crystal	system	functional	remark	log10 of the zero-point-corrected reverse rate per second (at 125 °C)	log10 of the zero-point-corrected reverse rate per second (at 400 °C)
O vacancy near the interface of SiO2 on Si0.5Ge0.5(001) strained to Si	0.9 Å into the Si0.5Ge0.5 from interface 1, total charge 0, reaction: Si-Si + HF → Si-F + H-Si	r²SCAN + transition-state theory with a kT/h prefactor	one path at one site in one model; not checked against measurements	-17.8	-5.0